First-principles data

formula  symmetry  system  expt.  method  result
BaMgF4  Cmc21  -  density 4.5 g/cm³  DFT-r2SCAN  theoretical density 4.54 g cm⁻³; ΔE vs. competing phases 4 meV atom⁻¹; cohesion energy 5.23 eV/atom
CaMgTi2O6  R3  -  -  r2SCAN+U  bulk modulus 158 GPa
InSbTe4  C2/m  -  -  optB86b-vdW  theoretical density 6.67 g cm⁻³; ΔE vs. competing phases 58 meV atom⁻¹; DOS(E_F) 0.63 per eV per atom
Co3CuAl4  P4/mmm  (104) surface  -  DFT-r2SCAN  surface energy 2.0 J m-2
BiInS2  P-1  neutral In vacancy (VIn)  -  DFT-r2SCAN  ΔM_tot per vacancy 0.00 Bohr magnetons
LaMn2P2  I4/mmm  -  -  DFT-r2SCAN  formation energy from the elements -1.1 eV/atom
La3MgAlS7  P63  -  -  HSEsol  mean atomic volume 22 A^3/atom
(001)-oriented ordered Hf1.5Ti0.5N surface  Amm2  -  -  RPBE  E_ad of N using RPBE -2.01 eV
(001)-oriented CsVOF4 surface  Pnma  -  -  the study of adsorption in HSE06+D4 (starting from r2SCAN's structures)  CO adsorption energy (HSE06+D4) -0.17 eV
Hf15ReO32  P1  -  -  DFT-r2SCAN  modulus of elasticity in shear 108 GPa; Young's modulus 273 GPa
La2IrCu3  Pmmn  (011) surface  -  DFT-r2SCAN  surface energy 0.9 J m-2
(01-18)-oriented Ti5In2C3 surface  R-3m  -  -  DFT-r2SCAN  work function Φ 3.5 eV
Mg7Ag12Ga  R3m  -  -  DFT-r2SCAN  formation energy from the elements -0.2 eV/atom
(0001)-oriented Rb2Sn2O3 surface  R-3m  -  -  r2SCAN+rVV10  surface energy 0.4 J m-2
2H-ZnSe  -  Au at the Zn position (AuZn)  -  r2SCAN, against HSE06's band edges  acceptor ionisation energy (E_A − E_V) 0.96 eV; depth ΔE of the deepest defect level from the closer of E_c and E_v 0.96 eV
BaPdGe2  Cmcm  -  -  r2SCAN+rVV10  net magnetization 0.0 Bohr magnetons per atom